Simulation summary

Calculations on the gas-phase reaction CaMe2 → CaMe + Me with a collision-limit estimate on CCSD(T)//PBE0-D3(BJ) (remark: not checked against measurements) yield a log10 of an upper bound on the high-pressure rate constant in s⁻¹ (200 °C) of -7.3, a log10 of an upper bound on the high-pressure rate constant in s⁻¹ (300 °C) of -3.2 and a log10 of an upper bound on the high-pressure rate constant in s⁻¹ (400 °C) of -0.3.

With rev-vdW-DF2, we obtain for an ordered monolayer of the sulfonic acid C18H38O3S (R-SO3H → RSO3* + H*, R = octadecyl, H* on a surface anion) on clean h-La₂O₃(0001) surface (packing density 3.74 molecules/nm², 2 per supercell) (remark: this kind of calculation missed its lab check; such tilts were far too large; includes a rearrangement of the surface) a mean tilt of the tails from the surface normal of 47.5 degrees.

With LAK on r²SCAN geometries, we obtain for an In atom (bonded to 5 O; to 6 O without the defect; 2.65 Å from the defect) at an O vacancy (charge +2; the missing O was bonded to 4 In; nearest metals In at 2.2 Å, In at 2.4 Å, In at 2.6 Å, In at 2.7 Å and In at 3.5 Å) in a-InGaO (In:Ga = 2:1) (remark: such values missed their lab check, which had only other elements; a learned potential made the glass) a quadrupole coupling C_Q of ¹¹⁵In of -208 MHz.

Calculations on Pt_i in a-SiN:H ([H] = 20 at.%) (charge state +3, ground-state site in each structural model, averaged over models) with r2SCAN (remark: this method missed its lab check; the glass is a bond-switching model; charge or spin leaves the guest in some cells; the guest binds to a flaw of the glass in some cells) yield a distance from Pt to its nearest atom of 1.71 Å.